Relaxed structures from a DFT study of one impact of a neutral 25 eV Ar atom on bare monoclinic ZrO2(-111); incident along the normal, on a line that passes 0.79 Å from O 1.2 Å below the top and 1.61 Å from Zr 1.2 Å below the top

They can include metastable forms, forms that only their symmetry keeps from distorting, and reference structures, such as a clean host or a free molecule. Many lattices were held, and may come from another functional. Learned potentials proposed many of the starting structures, and made any amorphous part.

A slab (96 O and 48 Zr atoms), relaxed in r2SCAN with the first 27 atoms held:
144
Lattice="11.9703 0 0 -4.9808 11.1149 0 0 0 26.1" pbc="T T F"
O 8.003 3.232 2
O 2.352 6.937 2
O -3.298 10.642 2
O 10.682 0.442 2.446
O 5.031 4.147 2.446
O -0.619 7.852 2.446
O 4.436 0.532 2.537
O -1.214 4.237 2.537
O 5.106 7.942 2.537
O 8.232 0.659 2.926
Zr 9.528 2.347 2.899
O 2.582 4.364 2.926
Zr 3.877 6.052 2.899
O -3.069 8.069 2.926
Zr -1.773 9.757 2.899
O 1.8 2.027 3.142
O 8.12 5.732 3.142
O 2.47 9.437 3.142
Zr 3.832 2.599 3.155
Zr -1.819 6.304 3.155
Zr 4.501 10.009 3.155
Zr 6.307 0.128 3.431
Zr 0.589 0.353 3.428
Zr 0.657 3.833 3.431
Zr 6.909 4.058 3.428
Zr 6.977 7.538 3.431
Zr 1.258 7.762 3.428
O 5.884 2.146 3.951
O 0.234 5.851 3.951
O 6.554 9.556 3.951
O -0.564 2.256 4.157
O 5.755 5.961 4.157
O 0.105 9.666 4.157
O 8.611 3.096 4.51
O 2.961 6.801 4.51
O -2.69 10.506 4.51
O 3.778 2.979 5.138
O -1.873 6.684 5.138
O 4.447 10.389 5.138
O 6.712 0.208 5.522
O 1.062 3.913 5.522
O 7.382 7.618 5.522
O 0.273 0.322 5.751
O 6.593 4.027 5.751
O 0.942 7.732 5.751
Zr 5.557 2.085 6.083
Zr -0.094 5.79 6.083
Zr 6.226 9.495 6.083
O 4.272 0.468 6.248
O -1.379 4.173 6.248
O 4.941 7.878 6.248
Zr -0.242 2.314 6.316
Zr 6.078 6.019 6.316
Zr 0.427 9.723 6.316
Zr 8.634 3.577 6.516
Zr 2.984 7.282 6.516
Zr -2.667 10.987 6.516
O 9.779 1.74 6.658
O 4.129 5.445 6.658
O -1.521 9.15 6.658
Zr 8.488 0.155 6.793
Zr 2.837 3.86 6.793
Zr -2.813 7.565 6.793
O 1.829 1.891 7.105
O 8.149 5.596 7.105
O 2.499 9.301 7.105
O 7.33 1.995 7.314
O 1.679 5.7 7.314
O -3.971 9.405 7.314
O 4.535 2.908 7.664
O -1.115 6.613 7.664
O 5.205 10.319 7.664
O -0.186 2.777 8.368
O 6.134 6.482 8.368
O 0.483 10.187 8.368
O 8.982 3.687 8.734
O 3.331 7.392 8.734
O -2.319 11.097 8.734
O 8.166 0.084 8.946
O 2.516 3.789 8.946
O -3.135 7.494 8.946
Zr 1.506 1.818 9.248
Zr 7.826 5.523 9.248
Zr 2.175 9.228 9.248
O 0.213 0.238 9.38
O 6.533 3.943 9.38
O 0.883 7.648 9.38
Zr 7.681 2.106 9.533
Zr 2.03 5.811 9.533
Zr -3.62 9.516 9.533
Zr 4.589 3.375 9.721
Zr -1.062 7.08 9.722
Zr 5.258 10.785 9.722
O 5.728 1.511 9.815
O 0.078 5.216 9.815
O 6.398 8.921 9.815
Zr -1.212 3.599 9.942
Zr 5.108 7.304 9.942
Zr -0.542 11.009 9.942
O 9.719 1.659 10.274
O 4.069 5.364 10.274
O -1.582 9.069 10.274
O 3.28 1.769 10.499
O -2.37 5.474 10.499
O 3.95 9.179 10.5
O 0.549 2.68 10.9
O 6.869 6.385 10.9
O 1.219 10.09 10.9
O 7.71 2.627 11.535
O 2.059 6.332 11.535
O -3.591 10.036 11.535
O 4.903 3.435 11.868
O -0.747 7.14 11.868
O 5.573 10.845 11.868
O -1.551 3.534 12.064
O 4.769 7.239 12.064
O -0.882 10.944 12.064
Zr 9.4 1.628 12.603
Zr 3.668 1.849 12.583
Zr 3.75 5.333 12.603
Zr -1.982 5.554 12.583
Zr -1.9 9.038 12.603
Zr 4.338 9.259 12.583
O 2.522 3.665 12.845
O -3.129 7.37 12.845
O 3.191 11.075 12.845
Zr 0.492 3.083 12.876
Zr 6.812 6.788 12.876
Zr 1.162 10.493 12.876
O 1.759 1.33 13.173
Zr 6.773 3.34 13.157
O 8.079 5.035 13.174
Zr 1.123 7.045 13.158
O 2.429 8.74 13.174
Zr -4.528 10.75 13.158
O 5.535 1.446 13.484
O -0.116 5.151 13.484
O 6.204 8.856 13.484
O 11.263 1.534 13.62
O 5.612 5.239 13.62
O -0.038 8.944 13.62
O 8.288 2.427 14.042
O 2.638 6.131 14.042
O -3.012 9.836 14.042
